Formula, Case, Method, Remark, Closest nonbonded contact between adsorbate N and surface Al [Å], Largest change in F-N bond length on adsorption [Å]
NF3 on an initially clean (110) surface of NiAl, "not dissociated, surface concentration 1.08E14 cm-2", r2SCAN+rVV10, "at best metastable, as a reacted form is lower in r2SCAN+rVV10", 3.06, -0.004